r2SCAN+rVV10 predicts that HfRb2Br2F4 (space group I4/mmm) has an electron DOS effective mass of 17 m0, an effective conduction band density of states (300 K) of 1.8e+21 per cm³, an energy separation to the next conduction band of 0.00 eV, an effective hole mass of 1.9 m0, a hole density-of-states effective mass of 14 m0 and an effective density of states in the valence band at 300 K of 1.3e+21 per cm³.
r²SCAN gives monoclinic trisodium hexafluoroaluminate an electron DOS effective mass of 0.57 m0, an effective conduction band density of states (300 K) of 1.1e+19 per cm³, an energy separation to the next conduction band of 2.51 eV, an effective hole mass of 45 m0, a hole density-of-states effective mass of 32 m0 and an effective density of states in the valence band at 300 K of 4.6e+21 per cm³.
r2SCAN+rVV10 predicts that RbLaSiSe4 (space group P21) has an electron DOS effective mass of 2.2 m0, an effective conduction band density of states (300 K) of 8.4e+19 per cm³, an energy separation to the next conduction band of 0.28 eV, an effective hole mass of 0.73 m0, a hole density-of-states effective mass of 2.0 m0 and an effective density of states in the valence band at 300 K of 7.2e+19 per cm³.
r²SCAN gives BiCaF5 (space group C2/c) an electron DOS effective mass of 5.4 m0, an effective conduction band density of states (300 K) of 3.1e+20 per cm³, an energy separation to the next conduction band of 1.14 eV, an effective hole mass of 1.4 m0, a hole density-of-states effective mass of 2.1 m0 and an effective density of states in the valence band at 300 K of 7.6e+19 per cm³.
r²SCAN gives Ir3LaRa4O12 (space group C2/m) an electron DOS effective mass of 5.6 m0, an effective conduction band density of states (300 K) of 3.3e+20 per cm³, an energy distance to the next-lowest conduction band with the same spin orientation of 0.61 eV, an effective hole mass of 3.3 m0, a hole density-of-states effective mass of 6.6 m0 and an effective density of states in the valence band at 300 K of 4.3e+20 per cm³.
r²SCAN gives AmLa3O7 (space group Cmcm) an electron DOS effective mass of 8.8 m0, an effective conduction band density of states (300 K) of 6.6e+20 per cm³, an energy distance to the next-lowest conduction band with the same spin orientation of 0.07 eV, a ΔE from CBM to opposite-spin CBM of 1.78 eV, an effective hole mass of 3.8 m0 and a hole density-of-states effective mass of 2.2 m0.
r2SCAN+U gives MnCaO2Br (space group C2/m) an electron DOS effective mass of 2.9 m0, an effective conduction band density of states (300 K) of 1.3e+20 per cm³, an energy distance to the next-lowest conduction band with the same spin orientation of 2.29 eV, an effective hole mass of 5.0 m0, a hole density-of-states effective mass of 14 m0 and an effective density of states in the valence band at 300 K of 1.4e+21 per cm³.
r2SCAN+rVV10 gives CeHBrCl (space group P63mc) an electron DOS effective mass of 20 m0, an effective conduction band density of states (300 K) of 2.3e+21 per cm³, an energy distance to the next-lowest conduction band with the same spin orientation of 0.00 eV, an effective hole mass of 29 m0, a hole density-of-states effective mass of 23 m0 and an effective density of states in the valence band at 300 K of 2.7e+21 per cm³.
r²SCAN predicts that V3Cu5TlO13 (space group P-1) has an electron DOS effective mass of 9.9 m0, an effective conduction band density of states (300 K) of 7.8e+20 per cm³, an energy distance to the next-lowest conduction band with the same spin orientation of 0.04 eV, an effective hole mass of 15 m0, a hole density-of-states effective mass of 8.0 m0 and an effective density of states in the valence band at 300 K of 5.7e+20 per cm³.
r2SCAN+rVV10 gives UHBr2 (space group P63/mmc) an electron DOS effective mass of 9.2 m0, an effective conduction band density of states (300 K) of 6.9e+20 per cm³, an energy distance to the next-lowest conduction band with the same spin orientation of 0.00 eV, an effective hole mass of 12 m0, a hole density-of-states effective mass of 14 m0 and an effective density of states in the valence band at 300 K of 1.3e+21 per cm³.
r²SCAN gives AlB12C2 (space group Cm) an electron DOS effective mass of 1.6 m0, an effective conduction band density of states (300 K) of 5.2e+19 per cm³, an energy distance to the next-lowest conduction band with the same spin orientation of 1.82 eV, an effective hole mass of 0.55 m0, a hole density-of-states effective mass of 1.1 m0 and an effective density of states in the valence band at 300 K of 2.9e+19 per cm³.
r2SCAN+rVV10 predicts that Li2MgI2Br2 (space group Cmmm) has an electron DOS effective mass of 0.44 m0, an effective conduction band density of states (300 K) of 7.4e+18 per cm³, an energy separation to the next conduction band of 1.07 eV, an effective hole mass of 0.91 m0, a hole density-of-states effective mass of 5.2 m0 and an effective density of states in the valence band at 300 K of 2.9e+20 per cm³.